Computed values

crystal, space group, method, remark, result
NbWB, Cmcm, DFT (r2SCAN), -, lattice constant a 3.260 Å; length of lattice vector b 14.95 Å; lattice parameter c 3.179 Å; density ρ 12.33 g/cm^3; ⟨dNN⟩ 2.260 Å
TaWS3Se, P3m1, r2SCAN+D3(BJ), -, average volume per atom 19 A^3/atom
GaAl2BN4, I-42m, PET-MAD-S 1.6 (machine-learned potential), -, lowest Γ-point phonon frequency excluding acoustic modes (imaginary reported as negative) 270.4 cm⁻¹; mean phonon thermal conductivity κph at a temperature of 300 K 69.72 W m-1 K-1; κL perpendicular to c at 300 K 74.50 W m-1 K-1; lattice contribution to the c-axis thermal conductivity at 300 K 60.15 W m-1 K-1; average κL at 300 K (isotopically pure) 72.72 W m-1 K-1
Sc4RhPd3, P4/mmm, DFT (r2SCAN), doubtful, N(E) within ~0.2 eV of EF 0.533 states/eV per atom